Calculated properties

r2SCAN+rVV10 run on K1 Li2 O2 Rb1 [Pcca, #54] finished: mean atomic volume = 15.1 Å³/atom